Simulation summary

Pt<sub>2</sub>CaGeSi (P4/nmm) was studied in r²SCAN, where its electronic density of states near the Fermi level (within about 0.2 eV) equals 0.418 states/eV per atom.
Within GGA-PBEsol, GaCoRuNb (F-43m) is found to have an electronic density of states near the Fermi level (within about 0.2 eV) of 0.575 states/eV per atom, a mean Fermi velocity ⟨v<sub>F</sub>⟩ of 2.581 10⁵ m/s, an electron spin polarization in an energy window around E<sub>F</sub> of 69.85 %, a G<sub>VRH</sub> of 64.58 GPa, a Hill-averaged Young's modulus of 177.2 GPa and a C11 of 272.5 GPa.
MnP-type molybdenum monoarsenide (Pnma) (under uniaxial strain of +1.5% in the [010] direction, other dimensions fixed) was studied in r²SCAN, where its electronic density of states near the Fermi level (within about 0.2 eV) equals 0.553 states/eV per atom, its ΔE vs. the undeformed cell equals 2.789 meV atom⁻¹ and its longitudinal stress in uniaxial tension (+) or compression (−) equals 3.479 GPa.
Within HSE, InAu (Pnma) is found to have an electronic density of states near the Fermi level (within about 0.2 eV) of 0.243 states/eV per atom.
Ag<sub>2</sub>LiMg<sub>3</sub> (P4/mmm) was studied in r²SCAN, where its electronic density of states near the Fermi level (within about 0.2 eV) equals 0.302 states/eV per atom.
Within GGA-PBEsol, MoRu6 (C2/m) (-2.4% biaxial strain in the (001) plane, other dimensions held) is found to have an electronic density of states near the Fermi level (within about 0.2 eV) of 0.979 states/eV per atom, a ΔE vs. the undeformed cell of 41.98 meV atom⁻¹ and a direction-averaged in-plane stress σ<sub>ip</sub> (positive for tension) of -21.03 GPa.
Within r²SCAN, SrAgCl6 (R-3m) is found to have an electronic density of states near the Fermi level (within about 0.2 eV) of 0.265 states/eV per atom.
Within HSE, Pb5Bi2O2 (P4/mmm) (on the lattice of Ba5Bi2O2) (remark: doubtful) is found to have an electronic density of states near the Fermi level (within about 0.2 eV) of 0.104 states/eV per atom.
Cu<sub>5</sub>Ni<sub>3</sub> (P4mm) (-1% uniaxial strain parallel to [110]) was studied in DFT-LDA, where its electronic density of states near the Fermi level (within about 0.2 eV) equals 0.905 states/eV per atom.
Within r2SCAN+rVV10, tetrataenite (FeNi) is found to have an electronic density of states near the Fermi level (within about 0.2 eV) of 0.618 states/eV per atom, a mean Fermi velocity ⟨v<sub>F</sub>⟩ of 5.102 10⁵ m/s, an electron spin polarization in an energy window around E<sub>F</sub> of -53.16 % and a maximum site-projected spin moment of 2.955 Bohr magnetons. Measurements on Fe0.5Ni0.5 (alloy, Fm-3m) find an ordered moment of 2.6 μB (for Fe, neutron diffraction and magnetometry).
Ba4Ni (Fdd2) (+2% biaxial strain in the (001) plane) was studied in WC, where its electronic density of states near the Fermi level (within about 0.2 eV) equals 0.735 states/eV per atom.
Within GGA-PBEsol, AlCo<sub>4</sub>Ti<sub>5</sub> (P4/mmm) (-2% (110) biaxial strain) (remark: doubtful) is found to have an electronic density of states near the Fermi level (within about 0.2 eV) of 1.074 states/eV per atom, an electron spin polarization in an energy window around E<sub>F</sub> of 5.65 % and a ΔE vs. the undeformed cell of 8.611 meV atom⁻¹.